Simulation summary

With PBE, we obtain for SiC in P63/mmc (remark: doubtful) an energy per atom referenced to the Pm structure of -57.47 meV atom⁻¹. With PBEsol, we obtain for tetragonal Pb3Ca2Ge3 in P-4m2, no. 115 an E_form of -0.27 eV per atom.